Simulation summary

compound; system; theory; remark; initial-state O 1s binding energy relative to the average for oxygen in the defect-free film [eV]; initial-state O 1s core-level shift (CLS) from the same atom's binding energy in the pristine structure [eV]
InGaZnO₄ in the amorphous state; "O atom (bonded to 1 In, 1 Ga and 2 Zn; to 2 In, 1 Ga and 1 Zn without the defect; 2.69 Å from the defect) at interstitial H (charge -1; as a hydroxyl; nearest metals Zn at 2.4 Å, Ga at 2.7 Å, In at 2.8 Å, In at 2.9 Å and Zn at 3.3 Å)"; r2SCAN; "not checked against measurements; a learned potential made the glass; metals trap two of the electrons, and in HSE06 such forms are almost never as stable as charge +1; includes a lasting rearrangement of the glass; without the cell's charged background, about 0.2 eV higher per unit of positive charge; with the core hole its sign may differ"; -0.03; -0.07